DFT results

MgZn3O4 (space group P21/m), (010) surface, 4.5 Å film
functional: HSE06
valence band maximum below the vacuum level: 5.3 eV

barium hafnium sulfide BaHfS<sub>3</sub> (space group Cmmm), oxygen replacing sulfur (O<sub>S</sub>) (6-fold site), substituted fraction x = 1/18
functional: HSE06
calculated largest energy gap near the Fermi level: 2.095 eV
calculated gap between the highest occupied and lowest unoccupied levels: 2.095 eV

strontium ruthenium oxide Sr<sub>2</sub>Ru<sub>2</sub>O<sub>7</sub> (space group I4<sub>1</sub>/amd), nitrogen replacing oxygen (N<sub>O</sub>) (next to 4 Sr), substituted fraction x = 1/28
functional: HSE12s
remark: doubtful
total magnetic moment per cell: 25 μB

Rh-Cu-Al compound Rh<sub>3</sub>CuAl<sub>2</sub> (space group P4/mmm), neutral copper vacancy (V<sub>Cu</sub>), simulation box of 24 atoms
functional: PBEsol
mean density of states in a window of roughly ±0.4 eV centred on E<sub>F</sub>: 0.669 states/eV per atom

ScGaAl (space group P-6m2), W substituting for Sc, 1 in 12
functional: LDA
remark: doubtful: it includes the strain energy of another functional's geometry
substitution energy: 3.0 eV

Ti-Al compound Ti<sub>4</sub>Al<sub>3</sub> (space group Cmmm)
functional: SevenNet-0 (machine-learned potential)
cell volume per atom: 17 Å³/atom

rubidium gold chloride Rb<sub>2</sub>AuCl (space group R-3m), (10-10) facet, 6.8 Å thick film
functional: mBEEF
calculated bandgap energy: 1.4 eV

barium copper bismuth selenide BaCuBiSe<sub>3</sub> (space group P2<sub>1</sub>/m), (010) facet, 8.3 Å thick film
functional: HSE06
electron affinity χ: 3.0 eV